Simulation summary

| formula | case | functional | remark | most stable defect charge state with the Fermi energy at the amorphous ZrO2 valence-band edge [e] | q(E_F = E_CBM), a-ZrO2 [e] |
|---|---|---|---|---|---|
| near-interface oxygen vacancy in a-ZrO2/a-Al2O3 | 0.1 Å into the amorphous Al2O3 from interface 1, at a site bonded to 1 Al + 2 Zr | hybrid DFT (HSE06) | one site in one model; shallow levels aren't counted; the defect moves or rebonds away from this site; a lower structure may be missing | 2 | -1 |